Computed values

Within RPBE, Cr segregated at the Σ5 (210)[001] symmetric tilt grain boundary in fcc Rh (0.81 nm² per solute atom) (remark: the same calculation in r2SCAN missed its lab check) is found to have a minimum segregation energy over all sites, relative to a substitutional site in bulk Rh (negative if bound) of -0.16 eV.
magnesium at the coincidence interface of rhodium (111) with silicon-terminated 3C-SiC(111) (one impurity atom per 0.75 nm², near-coincidence match of 4:3 surface cells, in-plane rotation 30°, misfit accommodated by straining SiC 0.7% and 0.7%) was studied in r2SCAN (remark: not checked against measurements; an idealized interface, with no sites tried inside the SiC), where its minimum segregation energy over all sites, relative to a substitutional site in bulk Rh (negative if bound) equals -0.33 eV.
Within RPBE, interfacial Re in the Rh(111)/Ti-TiN(111) coincidence interface (Ti-terminated TiN) (one impurity atom per 1.00 nm², near-coincidence match of 16:13 surface cells, in-plane rotation 13.9°, misfit accommodated by straining TiN -0.4% and -0.4%) (remark: not checked against measurements; an idealized interface, with no sites tried inside the TiN) is found to have a minimum segregation energy over all sites, relative to a substitutional site in bulk Rh (negative if bound) of 0.20 eV.
Within PBEsol, Ti at the coincidence interface of Rh(111) with Ti(0001) (one solute atom per 1.00 nm², matched at 16:13 surface cells, rotated by 13.9°, Ti strained by 1.6% and 1.6%) (remark: not checked against measurements; an idealized interface, with no sites tried inside the Ti) is found to have a minimum segregation energy over all sites, relative to a substitutional site in bulk Rh (negative if bound) of 0.13 eV.
Within r2SCAN, interfacial W in the Rh(111)/N-TaN(0001) coincidence interface (N-terminated TaN, WC structure type) (substitutional solute on the Rh sublattice at 0.9 Å from the interfacial plane, 1.00 nm² per solute, 16:13 supercell matching, rotation 13.9°, in-plane strain in TaN of 1.5% and 1.5%) (remark: not checked against measurements; an idealized interface, with no sites tried inside the TaN) is found to have an E<sub>seg</sub> relative to a substitutional site in bulk Rh (negative if bound) of -0.11 eV.